Computed values

With rev-vdW-DF2, we obtain for Al(CH3)Cp adsorbed on Al/Sc-terminated Al3Sc(111) a shortest adsorbate-surface Al-Al bond length of 2.59 Å, a minimum bond length from adsorbed-species aluminum to surface scandium of 2.84 Å, a minimum bond length from adsorbed-species carbon to surface scandium of 2.74 Å, a d_max(Al-C) within the adsorbate of 2.53 Å and a longest C–C bond in the adsorbed species of 1.47 Å.
With rev-vdW-DF2, we obtain for Al(N(CH3)2)3F adsorbed on Al-terminated Al3Ta(110) a shortest adsorbate-surface Al-Al bond length of 3.04 Å, a minimum bond length from adsorbed-species nitrogen to surface aluminum of 2.03 Å, a d_max(Al-N) within the adsorbate of 2.05 Å, a d_max(C-N) within the adsorbate of 1.49 Å and an internal Al-F bond length of the adsorbate of 1.71 Å.
Calculations on Al(CH3)2Cl2 adsorbed on Al-terminated θ-CuAl2(001) with rev-vdW-DF2 (remark: some starts fell apart, so it may be short-lived) yield a shortest adsorbate-surface Al-Al bond length of 2.86 Å, a minimum bond length from adsorbed-species chlorine to surface aluminum of 2.26 Å, an internal Al-C bond length of the adsorbate of 1.99 Å and an internal Al-Cl bond length of the adsorbate of 2.58 Å.
With rev-vdW-DF2, we obtain for Al(CH3CH(CH2)CH3)F2 on the Al-terminated γ-TiAl(110) surface a shortest adsorbate-surface Al-Al bond length of 2.81 Å, a minimum bond length from adsorbed-species aluminum to surface titanium of 2.86 Å, a minimum bond length from adsorbed-species fluorine to surface aluminum of 1.88 Å, an internal Al-C bond length of the adsorbate of 1.98 Å, a carbon–carbon bond length in the adsorbate of 1.53 Å and an internal Al-F bond length of the adsorbate of 1.86 Å.